Q: What does optB88-vdW//rev-vdW-DF2 give for the reaction Al(CH3)2Cl* → Al(CH3)2* + Cl* on Al-terminated Al3Ta(110) precovered with 17.2 Al per nm² (1.4 nm² cell) (remark: the same calculation in rev-vdW-DF2 missed its lab check on clean surfaces' barriers)?
A: The activation barrier relative to the adsorbed reactant is 0.23 eV, the reverse barrier referenced to the products adsorbed separately is 0.12 eV and the transition-state energy referenced to the vapour-phase reactant is -0.79 eV.